First-principles data

Task: estimate the scalar-relativistic ωB97M-V result for an isolated neutral Ge–Pb atom pair (lowest electronic state obtained, classical binary collision, repulsive part of the potential only, energy in the centre-of-mass frame) (remark: not checked against measurements).
Answer: transport cross-section σtr at E = 100 eV 4.88 Å², transport cross-section σtr at E = 300 eV 3.20 Å², transport cross-section σtr at E = 1000 eV 1.84 Å² and transport cross-section σtr at E = 3000 eV 1.01 Å²

Task: estimate the HSE06 result for C on Al's site in alpha-Al2O3 (R-3c) (charge +1, C relaxed off the site).
Answer: interatomic distance from C to each of its 3 nearest O among the neighbours of C and of its original site 1.29 Å, spring constant for stretching between carbon and each of the 3 closest oxygen atoms adjacent to it or to its initial position 32.0 eV/Å², interatomic distance between C and the 4th through 6th closest of the oxygen atoms adjacent to it or to its unrelaxed position 2.76 Å and stretching constant k(C–O) for the 4th–6th nearest O among atoms neighboring C or its starting site -1.0 eV/Å²

Task: estimate the HISS + transition-state theory with a kT/h prefactor result for oxygen vacancy near the Al2O3/Al0.25Ga0.75N(0001) interface (1.1 Å into the amorphous Al2O3 from interface 2, the N face, (000-1), of Al0.25Ga0.75N against Al2O3, total charge +1, reaction: H in the O vacancy → the vacancy + H on a nearby anion) (remark: one path at one site in one model; not checked against measurements).
Answer: log10 of the zero-point-energy-corrected forward reaction frequency in Hz (s⁻¹) at 125 °C -16.6 and log10 of the zero-point-energy-corrected forward reaction frequency in Hz (s⁻¹) at 400 °C -4.3

Q: What does r²SCAN on r²SCAN+rVV10 geometries give for one He atom in densified a-SiO2 (most favorable site in one cell, center to nearest glass atom 2.76 Å before insertion, shortest contact after insertion 2.78 Å for He–O) (remark: not checked against measurements; the glass is a bond-switching model)?
A: The solution energy (relative to the free gas, negative if bound) is 0.02 eV.

Q: What does PBEsol on HSE06 geometries give for F incorporated on the O sublattice in ZrHfO4 (Pc) (polar orthorhombic phase, Hf and Zr in alternate (001) planes, charge 0, spin 1/2, on the O site with 1 Hf and 2 Zr at a mean 2.11 Å, about C1 symmetry, nucleus: Hf with 7 O at 2.06 to 2.23 Å, 3.38 Å from the atom with the most spin)?
A: The spin-up minus spin-down electron count in the atom's Voronoi cell is 0.024 electrons.

Q: What does r²SCAN on r²SCAN+rVV10 geometries give for a C atom (bonded to 3 H and S) of gaseous methanethiol (MeSH) (one molecule in free space)?
A: The Bader effective charge of carbon in the ground state is -0.08 e and the Bader charge of C with the core hole (hole charge included) is -1.11 e.

Q: What does HSE06 give for Pca2₁ ZrO2 with Gd on 3.12% and Nb on 3.12% of the cation sites (stress-free, Zr30GdNbO64 SQS supercell, one configuration)?
A: The orientationally averaged static dielectric constant, clamped cell is 25.5, the clamped static relative permittivity along a (long axis) is 21.4, the static relative permittivity εr along the b axis at constant strain is 27.7 and the static dielectric tensor component ε33 at fixed strain, with 3 along the polar axis c is 27.6.

Q: What does ωB97M-V//ωB97X-D3(BJ) give for the gas-phase protolysis MoO2Cl2 + HN(CH3)2 → MoO2(N(CH3)2)Cl + HCl?
A: The Eckart tunnelling correction κ for the highest-energy TS at 100 °C is 1.2, the Eckart tunnelling correction κ for the highest-energy TS at 200 °C is 1.1, the Eckart tunnelling correction κ for the highest-energy TS at 300 °C is 1.1 and the Eckart tunnelling correction κ for the highest-energy TS at 400 °C is 1.1.

Q: What does r²SCAN-D4//ωB97X-D3(BJ) give for the reactant complex of the gas-phase reaction Hf(N(CH3)2)3Cp + HOSiH2OSiH2OH → Hf(OSiH2OSiH2OH)(N(CH3)2)3 + CpH (singlet; path: proton relay through the neighboring OH; second reactant: a molecular model of a pair of neighbouring silanols; surface modeled: silica) (remark: not checked against measurements)?
A: The enthalpy minus the summed enthalpies of the isolated reactants, all at 298 K is -73.7 kJ mol⁻¹.

Task: estimate the binary-encounter-Bethe (BEB) theory on Hartree-Fock orbitals with an ωB97M-V threshold result for gaseous VCl3(NMe2) (name: trichloro(dimethylamido)vanadium) (remark: not checked against measurements; its ionization threshold is unsure; Hartree-Fock's electronic state may differ from DFT's).
Answer: Maxwellian-averaged ionization rate coefficient at an electron temperature of 2 eV 4.4e-16 m³/s, Maxwellian-averaged ionization rate coefficient at an electron temperature of 3 eV 3.6e-15 m³/s, Maxwellian-averaged ionization rate coefficient at an electron temperature of 5 eV 2.4e-14 m³/s and Maxwellian-averaged ionization rate coefficient at an electron temperature of 10 eV 1.3e-13 m³/s

Q: What does r²SCAN give for a Si dangling bond (backed by three N) with added H near the interface of SiO2 on Si3N4 (6.8 Å into the amorphous Si3N4 from interface 1) (remark: one site in one model; shallow levels aren't counted; a lower structure may be missing)?
A: The charge state stable throughout the band gap of amorphous Si3N4 is 0.00 e.

Task: estimate the r²SCAN+rVV10 result for a single Ru adatom on Cu(111) with Zn in a quarter of its top layer (remark: the added element's arrangement is assumed).
Answer: d_min(adatom–Cu) at the saddle point of the lowest-energy hopping path 2.36 Å, vertical distance above the clean surface's outermost atom at the saddle of the minimum-barrier hop 1.75 Å, net Bader charge at the saddle point of the lowest-energy hopping path 0.00 e and size of the adatom's Hirshfeld spin moment at the activated state of the easiest hop 2.30 μB

Task: estimate the ωB97X-D3(BJ) result for gaseous B(SiCl3)Cl2 (name: dichloro(trichlorosilyl)borane).
Answer: B-Si internuclear distance 2.008 Å, B–Cl interatomic distance (central atom to ligand) 1.735 Å, Cl–B–Cl valence angle 121 deg, minimum Cl-B-Si angle 118 deg and maximum Cl–B–Si valence angle 121 deg

Task: estimate the PBEsol result for vanadium interstitial migration in ferroelectric orthorhombic HfO2 (path: the lowest for long-range travel along one line, charge +2) (remark: depends on the cell's size; not checked against measurements).
Answer: Em 2.78 eV and migration volume (positive if pressure raises the barrier) -3.0 Å3

Task: estimate the PBEsol on r²SCAN+rVV10 geometries result for rutile TiO2 with 1 Ti replaced by Ba and 1 oxygen vacancy in a supercell of 12 formula units (most stable ordering identified (P1), optimized at zero stress, undistorted rutile axes labeled so that a ≤ b) (remark: not checked against measurements; the rutile cell is probably only metastable; the rutile cell is partly reconstructed; the rutile cell can't hold a distortion that may lower it).
Answer: average a-axis dynamical effective charge of oxygen -2.70 e, ⟨Z*bb⟩ of O -2.76 e and avg. O Born effective charge (BEC, cc component) -3.21 e

Task: estimate the r²SCAN result for an O vacancy with added H near the interface of amorphous HfO2 on amorphous InGa3Zn2O8 (2.5 Å into the amorphous InGa3Zn2O8 from interface 1) (remark: one site in one model; includes a wider rearrangement of the stack; a lower structure may be missing; the passivant doesn't stay bonded at the defect; not checked against measurements).
Answer: ΔE of the passivation reaction with H2 molecules as reference, EF = midgap of a-InGa3Zn2O8 (ΔE < 0 exothermic) -1.86 eV